First-principles data

Fe8Ge3O16 in P1 / r2SCAN+U / volume 11 Å³ per atom
Hf2NSe2 in P-3m1 / r2SCAN+rVV10 / volume 19 Å³ per atom